First-principles data

transition-state theory on r2SCAN+rVV10 (no better than guessing on published processes) gives the initial uptake of MoF6 with no inhibitor on wurtzite CoO(0001) with 5.7 bridging OH per nm² (a model of cobalt's native oxide) versus amorphous Si3N4 with 4.3 NH2 and 4.3 NH per nm² (precursor at 10 Pa) (remark: this method missed its lab check on sticking probabilities; first steps on ideal surfaces, not a film's selectivity; one patch of a glass that a learned potential made; the slab has a lower form; this approach missed its lab check on selectivity; uptake on oxidised Co may be too high) a log₁₀(r(oxidised Co)/r(Si₃N₄)), T = 250 °C of 0.2, a log₁₀(r(oxidised Co)/r(Si₃N₄)), T = 400 °C of 1.0 and a log₁₀(r(oxidised Co)/r(Si₃N₄)), T = 550 °C of 1.7.